We ran GGA-PBEsol on Pt2Pd7 in P-31m, trigonal and found that its bulk modulus B is 224 GPa. We ran PET-MAD-S 1.6 (machine-learned potential) on Cs2Po5 in C2/m, monoclinic and found that its bulk modulus B is 19 GPa. When titanium monosilicide in C2/c, monoclinic is calculated with GGA-PBEsol, the bulk modulus B is 155 GPa. When Si2CSn in Fmm2, orthorhombic is calculated with PET-OMat-S (machine-learned potential), the bulk modulus B is 93 GPa. We ran GGA-PBEsol on potarite (PdHg) and found that its bulk modulus B is 145 GPa. We ran GGA-PBEsol on CoCuAl2 in Fm-3m, cubic and found that its bulk modulus B is 161 GPa. When Bi3Te2Se2 in C2/m is calculated with HSE, the bulk modulus B is 26 GPa. When Ba3Pd4Zn4 in I-43m is calculated with GGA-PBEsol, the bulk modulus B is 67 GPa. We ran PET-OMat-S (machine-learned potential) on Be4Si4SbNAs6 in P1 and found that its bulk modulus B is 77 GPa. When CaNb2Pt2 in Fmmm, orthorhombic is calculated with PET-OMAD-S (machine-learned potential) (remark: doubtful: it relaxed to a cell whose proportions differ from the given one's by over 8%), the bulk modulus B is 136 GPa. When TaWN in P31m is calculated with MACE-MPA-0 (machine-learned potential), the bulk modulus B is 267 GPa. When Y2RuFe3 in P63/mmc, hexagonal is calculated with r²SCAN (remark: doubtful), the bulk modulus B is 110 GPa. When ZrNi5B2 in Immm, orthorhombic is calculated with PET-OMat-S (machine-learned potential), the bulk modulus B is 217 GPa. When CsNa2TaSeS3 in Cm is calculated with GGA-PBEsol, the bulk modulus B is 19 GPa. We ran r²SCAN on PdAu5InSb in Amm2, orthorhombic and found that its bulk modulus B is 118 GPa. When ordered Zr0.5Ti1.5Ge in Fmm2, orthorhombic is calculated with PET-OMAD-S (machine-learned potential), the bulk modulus B is 121 GPa. We ran GGA-PBEsol on MoCuAl2 in P4/mmm and found that its bulk modulus B is 162 GPa. We ran HISS on LiGaMn2O6 in R3 and found that its bulk modulus B is 222 GPa. We ran GGA-PBEsol on Ta6Ru5Rh in C2/m and found that its bulk modulus B is 271 GPa. When MgZnIn4O8 in R3m, rhombohedral is calculated with MACE-MPA-0 (machine-learned potential), the bulk modulus B is 134 GPa. We ran GGA-PBEsol on Ag6ZnGa5 in C2/m and found that its bulk modulus B is 95 GPa. When PtSnS in Pca21, orthorhombic is calculated with GGA-PBEsol, the bulk modulus B is 133 GPa. We ran PET-OMAD-S+D3(BJ) (machine-learned potential) on Cd8Hg2Te3SSe6 in Pm, monoclinic and found that its bulk modulus B is 52 GPa. When Co2Ni3 in I4/mmm, tetragonal is calculated with GGA-PBEsol, the bulk modulus B is 236 GPa.